Crystal & Space group & Case & Method & Remark & Result \\
\hline
AlCuTi & I4mm & neutral vacant copper site, 27-atom simulation cell & DFT-r2SCAN & - & mean outward shift of the defect site's first shell of neighbours -0.003 Å; largest shift of a host atom 0.086 Å \\
Pt3Ni2CuAl6 & P2/m & Au substituting for Ni, 1 in 4 & DFT-PBEsol & - & substitution energy 0.72 eV \\
MoV & Pm$\bar{3}$m & - & DFT-HSE06 & - & density of states within about 0.2 eV of the Fermi level 0.579 states/eV per atom; mean Fermi velocity 7.735 10⁵ m/s \\
Ag$_2$CaGa$_2$ & P4/nmm & - & GAM & doubtful: it includes the strain energy of another functional's geometry & formation energy 0.04 eV/atom \\
BrCsGeI$_2$ & P1 & neutral vacant cesium site, 30 atoms per supercell, pure elements as reference & DFT-r2SCAN & doubtful: it includes the strain energy of another functional's geometry & formation energy 3.70 eV \\
ordered Ba$_2$ZnAs$_{0.5}$P$_{1.5}$ & P1 & - & N12 & doubtful: it includes the strain energy of another functional's geometry & formation energy -0.78 eV/atom \\
Ni2Ag2In5Bi & P3m1 & (11-20) surface, 6.8 Å film & r²SCAN+rVV10 & doubtful: it includes the strain energy of another functional's geometry & surface energy 0.76 J/m2 \\
Ba$_2$PdPt$_3$Zn$_4$ & P$\bar{4}$m2 & neutral vacant zinc site (site 1 of 3), 30 atoms per supercell, pure elements as reference & DFT-r2SCAN & - & formation energy 1.28 eV \\
La$_2$PdSi$_3$ & Fmmm & neutral vacant lanthanum site (next to 4 Pd and 8 Si), 24 atoms per supercell, pure elements as reference & r²SCAN+SOC & doubtful: it includes the strain energy of another functional's geometry & formation energy 4.17 eV \\
FeGa$_4$Rh$_5$ & P4/mmm & (110)-oriented surface, thickness t = 6.3 Å & AM05 & - & magnetic moment 0.41 μB/atom \\
Co$_2$NiRu & P4/mmm & - & SevenNet-l3i5 (machine-learned potential) & - & elastic constant C44 157.9 GPa; Poisson's ratio (Hill average) 0.322 \\
Al$_2$AsInP$_2$ & P6$_3$mc & germanium substituting for arsenic, 1 of 8 replaced & r²SCAN+D3(BJ)-ATM & - & substitution energy 1.37 eV \\
PaP2 & P4/nmm & neutral Pa vacancy, 24-atom cell & DFT-PBEsol & - & density of states within about 0.4 eV of the Fermi level 0.580 states/eV per atom \\
Ba6NO3F2 & C2/m & (010) surface, 5.9 Å film & r²SCAN+D3(BJ)-ATM & - & surface energy 0.60 J/m2 \\
Hf$_2$In$_5$Zn$_2$Zr$_2$ & Pm & - & PET-OMat-S (machine-learned potential) & - & bulk modulus 88 GPa \\
Ti5Mn4Fe & P4/mmm & (101) surface, 5.8 Å film & DFT-r2SCAN & doubtful & work function 3.61 eV \\
ZnTa2O6 & P42/mnm & Na substituting for Ta, 1 in 8 & BLYP & doubtful: it includes the strain energy of another functional's geometry & substitution energy 12.02 eV \\
ordered Mg$_{0.5}$Hg$_{0.5}$S & I$\bar{4}$2d & bromine substituting for sulfur, 1 of 16 replaced & DFT-r2SCAN & - & lattice constant a 5.830 Å; lattice constant c 11.72 Å; mean distance from the doped site to its 4 nearest neighbours 2.880 Å; change in volume per atom 2.736 % \\
In$_3$Li$_2$NaNb$_3$Rh$_3$ & Imm2 & - & SevenNet-l3i5 (machine-learned potential) & - & formation energy -0.24 eV/atom \\
Cu$_4$La$_5$Zn & P4/mmm & (101)-oriented surface, thickness t = 10.6 Å & vdW-DF & - & calculated band gap 0.00 eV \\
O$_3$Se & R$\bar{3}$c & - & DFT-PBEsol & - & electron effective mass 0.37 m_e \\
Rb4HfTe4 & I-42m & - & PET-MAD-S 1.6 (machine-learned potential) & - & elastic constant C44 3.68 GPa; Poisson's ratio (Hill average) 0.307; longitudinal speed of sound in a polycrystal 2.315 km/s; transverse speed of sound in a polycrystal 1.222 km/s; elastic Debye temperature 113.9 K \\
okayamalite (B$_2$Ca$_2$O$_7$Si) & - & (100)-oriented surface, thickness t = 3.5 Å & DFT-HSE06 & - & calculated band gap 5.53 eV \\
ordered In$_{0.375}$Ga$_{0.5}$Al$_{0.125}$N & R3m & mercury substituting for indium (site 2 of 3), 1 of 9 replaced & DFT-HSE06 & - & calculated gap between filled and empty levels 0.000 eV \\
La2FeAlO6 & I4/m & (100) surface, 8.1 Å film & DFT-HSE06 & not the ground state & surface energy 1.09 J/m2 \\
CaCl$_2$ & - & (101)-cut slab, thickness of about 14 Å, with substitution of the outermost Cl by Br & DFT-PBEsol & - & mean distance to the nearest neighbour 2.707 Å; height between the outermost atoms 12.68 Å; distance from a replaced site to the nearest atom of the rest of the film 2.775 Å \\
V2Si2O7 & C2/m & B substituting for Si, 1 in 6 & r²SCAN+D3(BJ) & doubtful: it includes the strain energy of another functional's geometry & substitution energy 1.77 eV \\
BIr$_6$Ti$_2$ & P4/mmm & ruthenium substituting for iridium (13-fold site), 1 of 24 replaced & DFT-HSE06 & - & density of states within about 0.4 eV of the Fermi level 0.261 states/eV per atom \\
MoSe$_2$Te$_2$V & Pm & nanosheet, layer count 1 & DFT-HSE06 & doubtful: it includes the strain energy of another functional's geometry & formation energy -0.54 eV/atom \\
HfZr2V2N5 & R-3m & neutral N vacancy (next to 3 Hf and 3 V), 40-atom cell, from the pure elements & DFT-PBEsol & doubtful: the cells may be in different spin or electronic states, so their differences needn't come from the stated change & formation energy 2.10 eV \\
BaMgAu2Zn & I-4m2 & (100) surface, 6.5 Å film & DFT-PBEsol & - & density of states within about 0.2 eV of the Fermi level 0.458 states/eV per atom \\
N$_2$OZr$_8$ & C2/m & neutral vacant zirconium site (3-fold site), 33 atoms per supercell, pure elements as reference & PET-MAD-S 1.6 (machine-learned potential) & - & formation energy 3.70 eV \\